Simulation summary

According to PBEsol, Au$_{2}$Ge (P6$_{3}$/mmc) has an atomic volume of 17.6 A^3/atom.
At the HSE06@PBE level, Mg$_{2}$SSe (P3m1) (at 6 GPa) shows a calculated energy gap of 4.16 eV.